First-principles data

| Compound | System | Theory | Remark | Δ$_{r}$H(298 K) [kJ mol⁻¹] |
|---|---|---|---|---|
| the gas-phase protolysis Pt(CH3)(cod)F + HF → Pt(cod)F2 + CH4 | cod: 1,5-cyclooctadiene | PW6B95-D3(BJ)//ωB97X-D3(BJ) | the same calculation in ωB97M-V missed its lab check on transition metals' reaction enthalpies | -29.0 |